Calculated properties

Within r²SCAN+rVV10 shifted to the HSE06 gap, K2MgI2Br2 [C2/m] is found to have a refractive index in the long-wavelength limit of 1.81, a clamped-ion dielectric permittivity ε(∞) of 3.26, an index of refraction n for 589 nm light of 1.85, a long-wavelength refractive-index anisotropy of 0.037, a birefringence (λ = 589 nm) of 0.044 and an Abbe number of 27. Rb3(B12H12)Cl [R-3m, rhombohedral] was studied in DFT-r2SCAN, where its electric field gradient V_zz at Rb equals -2.77 ×10²¹ V/m², its electric field gradient asymmetry η at the rubidium nucleus equals 0.13, its Rb quadrupolar coupling magnitude equals 8.93 MHz, its highest pure quadrupole resonance frequency of rubidium equals 4.48 MHz, its electric field gradient V_zz at Cl equals -0.51 ×10²¹ V/m² and its electric field gradient asymmetry η at the chlorine nucleus equals 0.00. Within DFT-r2SCAN, Sc8CN3S3 [R-3m, rhombohedral] is found to have an elastic modulus c11 of 268 GPa, an elastic modulus c12 of 73.0 GPa, an elastic modulus c13 of 70.3 GPa, an elastic modulus c33 of 233 GPa, an elastic modulus c44 of 95.7 GPa and an elastic modulus c14 of -8.3 GPa. Cs(C2HO4)(C2H2O4)·2H2O [P-1, triclinic] was studied in r²SCAN+rVV10 shifted to the HSE06 gap, where its refractive index in the long-wavelength limit equals 1.57, its clamped-ion dielectric permittivity ε(∞) equals 2.48, its index of refraction n for 589 nm light equals 1.59, its long-wavelength refractive-index anisotropy equals 0.158, its birefringence (λ = 589 nm) equals 0.167 and its Abbe number equals 56.